Computed values

compound, space group, case, functional, remark, result, experiment
AlSiO3, P-31m, -, GW (G₀W₀@r2SCAN), -, computed lowest direct bandgap 8.471 eV, -
rhombohedral As3 Ga4 In3 P4, R3m, under biaxial strain of -4.5% in the (0001) plane, PBEsol, -, strain energy Es 48.28 meV per atom; average in-plane stress (σxx + σyy)/2 (tensile > 0) -7.709 GPa, -
monoclinic Co3 Ge3 Pd1 Si1, Cm, -, MACE-MPA-0 (machine-learned potential), -, formation energy -0.26 eV atom⁻¹, -
ZnTe, F-43m, +3.38% shear strain between [110] and [001], MACE-MPA-0 (machine-learned potential), -, strain energy Es 3.057 meV per atom; shear component of the stress tensor 0.968 GPa, -
monoclinic CH7N7O4, Pc, under an applied pressure of 4 GPa, LDA, -, computed Eg 1.51 eV, -
tetragonal Ca2 O4 Sn1, I4/mmm, -, HSE06, -, computed Eg 4.60 eV, Ca2 O4 Sn1 (Pbam): band gap = 5.05 eV
tetragonal Ag2 Li1 Se4 Ta1, I-4, uniaxial strain ε = -3% along [100], GLLB-SC, doubtful, conduction-band effective mass 0.69 m₀, -
tetragonal Ba4 Ge3 N8 Si1, P-4, -, HSE06, -, computed Eg 3.62 eV, -
hexagonal Ga1 Ir1 Ni1 Sc1, P63mc, -, PET-OMat-S (machine-learned potential), -, average volume per atom 15.8 Å³ per atom, -
tetragonal As2 In5 N3, I4/mmm, -, PBEsol, -, reflectance at 589 nm 43.71 %; index of refraction at 589 nm 3.224; extinction coefficient at 589 nm 2.251; index of refraction at 193 nm 1.349; extinction coefficient at 193 nm 2.046, -
Ti2Co3Ag2, R3m, -, r2SCAN, -, average volume per atom 14.5 Å³ per atom, -
monoclinic Au2 Br4 K1 Rb5, C2/m, -, HSE06, -, computed lowest direct bandgap 3.779 eV; Voigt–Reuss–Hill shear modulus 6.12 GPa; Young's modulus E in the Hill approximation 15.57 GPa; Poisson's ratio νH in the Hill approximation 0.273; polycrystalline P-wave velocity 2.258 km s⁻¹; vt (polycrystal) 1.262 km s⁻¹, -